Computed values

ordered W₀.₅Mo₀.₅Si₂ (space group C2/m)
functional: DFT (PBE)
density of states within about 0.4 eV of the Fermi level: 0.131 states/eV per atom

RuCuAl₂(1 1 0) (space group P4/mmm), 4.3 Å slab
functional: DFT (PBE)
work function: 4.63 eV